First-principles data

transition-state theory on rev-vdW-DF2//r²SCAN+rVV10 gives the reaction O-SiH2(NEt2)* + N2O → O-SiH(NEt2)(OH)* + N2 (oxidant's insertion; following O-H* + SiH2(NEt2)2 → O-SiH2(NEt2)* + HNEt2; the grafted Si is bonded to one O of the surface) on silanol-terminated SiO2(101) in the α-cristobalite structure, α_OH = 4.9 OH/nm² (single silanols only) (1.63 nm² cell) (remark: not checked against measurements) a log10(rate/s⁻¹) per free site from the gas at 1 Torr, 100 °C of -19.6, a log10(rate/s⁻¹) per free site from the gas at 1 Torr, 200 °C of -14.9, a log10(rate/s⁻¹) per free site from the gas at 1 Torr, 300 °C of -11.8, a log10(rate/s⁻¹) per free site from the gas at 1 Torr, 400 °C of -9.5, a log10 of the rate constant in s⁻¹ from the adsorbed state at 100 °C of -12.3 and a log10 of the rate constant in s⁻¹ from the adsorbed state at 200 °C of -7.1.

transition-state theory on ωB97M-V//r²SCAN+rVV10 predicts that the reaction Si2H6(g) + H* → Si2H5* + H2(g) (exchange with a surface group; the molecule's Si atom gives one of its own H atoms to the leaving group, and takes the surface's) at a surface Si atom that is rebonded to a step on H-covered Si(001)-2×1 with rebonded SB steps (4.73 nm² cell) (remark: not checked against measurements) has a log10(rate/s⁻¹) per free site from the gas at 1 Torr, 400 °C of -9.8, a log10(rate/s⁻¹) per free site from the gas at 1 Torr, 600 °C of -6.6, a log10(rate/s⁻¹) per free site from the gas at 1 Torr, 800 °C of -4.6, a log10(rate/s⁻¹) per free site from the gas at 1 Torr, 1000 °C of -3.2, a log10 of the rate constant in s⁻¹ from the adsorbed state at 400 °C of -3.0 and a log10 of the rate constant in s⁻¹ from the adsorbed state at 600 °C of 0.9.

transition-state theory on HSE06-D3(BJ)//r²SCAN+rVV10 predicts that the etch step (*Ge)2GeCl2 + HCl(g) → (*Ge)GeCl3 + *GeH (HCl breaking the Ge-Ge back bond; once the site has reacted with 1 Cl2) on Cl-terminated Si0.5Ge0.5(100)-(2×1) surface with one Cl per dimer atom (at a site where one Ge atom starts bonded to Cl at 2.14, Cl at 2.25, Ge at 2.43, Ge at 2.53 Å, 1.22 nm² cell) (remark: r2SCAN+rVV10 missed its lab check on barriers; includes the strain of a crowded layer; one random arrangement of the alloy) has a log10(rate/s⁻¹) per free site, from the gas at 1 Torr and 25 °C of -14.5, a log10(rate/s⁻¹) per free site, from the gas at 1 Torr and 250 °C of -6.8, a log10(rate/s⁻¹) per free site, from the gas at 1 Torr and 600 °C of -2.5, a log10 of the rate constant (s⁻¹) from the adsorbed state at 25 °C of -9.8, a log10 of the rate constant (s⁻¹) from the adsorbed state at 250 °C of -0.3 and a log10 of the rate constant (s⁻¹) from the adsorbed state at 600 °C of 4.7.